(010)-oriented Ba4SrAu surface (space group P21/m), 16.7 Å film / r²SCAN+D3(BJ)-ATM / surface energy γ 0.4 J m⁻²
Zr2TiIr2In3 (space group Amm2), (010) surface, 19.3 Å film / HSE06 / theoretical E_gap 0.0 eV
RuAl2 (space group Fddd), Fe substituting for Al, 1 in 32 / r²SCAN / lattice constant a 4.704 Å / unit-cell parameter b 7.970 Å / lattice constant c 8.796 Å / average bond length at the dopant site (10 nearest neighbors) 2.636 Å / per-atom volume change ΔV/V0 -0.021 %
Ti6C5F (space group C2/m), point defect Va_{Ti}^{0} (site 1 of 2), 36-atom cell / LDA / DOS within ~0.4 eV of EF 0.272 states/eV per atom
SrMgAu5 (space group I-4m2), point defect Pb_{Mg}, 1 in 4 / optB88-vdW (remark: doubtful: it includes the strain energy of another functional's geometry) / energy of substitution 1.5 eV
BaPt3 (space group R-3m), La substituting for Ba, 1 in 8 / MACE-MPA-0 (machine-learned potential) / energy of substitution -0.6 eV
Si4CGe3 (space group P-4m2), point defect Sn_{Ge} (site 1 of 2), 1 in 12 / rVV10 / DOS within ~0.4 eV of EF 0.115 states/eV per atom
C15 ZrMo2 (space group Fd-3m), W substituting for Mo, 25% W / r²SCAN / lattice constant a 7.609 Å / average bond length at the dopant site (6 nearest neighbors) 2.697 Å / per-atom volume change ΔV/V0 0.359 %
Rh5Zn4Si (space group P4/mmm) / PBEsol / lowest optical-branch frequency at the BZ center (negative for an imaginary mode) 60.79 cm⁻¹
rhombohedral BaTiO3, point defect Rh_{Ti}, 1 in 7 / HSE06 / theoretical largest Eg near the Fermi energy 1.589 eV / theoretical ε(lowest unoccupied) − ε(highest occupied) 1.277 eV / net spin magnetic moment per cell 1 μB / maximum local spin moment 0.662 μB [measured: undoped BaTiO3 (tetragonal perovskite): band gap 3.2 eV (approximate value)]
NiGe2 (space group Fm-3m), point defect H_{i}^{0}, 24-atom cell, Ge-rich / PBEsol / ΔEf 1.0 eV
PtSe2 (space group C2/m) / TM (remark: doubtful: the gap is so narrow that the bands may be crossed or inverted) / theoretical E_gap 0.1 eV [measured: PtSe2 (1T, P-3m1): band gap 0.62 eV (film, bilayer, scanning tunneling spectroscopy)]
VCo3Si5 (space group I-4m2), neutral V-on-Co antisite (next to 8 Si), 36-atom cell, from the pure elements / vdW-DF2 (remark: doubtful: it includes the strain energy of another functional's geometry) / ΔEf 2.9 eV
(100)-oriented Co4Ni5 surface (space group I4/mmm), 7.4 Å film / r²SCAN+SOC / DOS within ~0.2 eV of EF 0.993 states/eV per atom / maximum local spin moment 2.054 μB / largest orbital moment magnitude on any atom 0.080 μB
Sn3Ge3Si2 (space group R3m), neutral Si vacancy (site 2 of 2), 32-atom cell, from the pure elements / r²SCAN (remark: doubtful: a label or description may not fit the structure that was computed) / ΔEf 1.2 eV
CaMg2Au3 (space group P4/mmm) / mBEEF / volume per atom 19 Å3/atom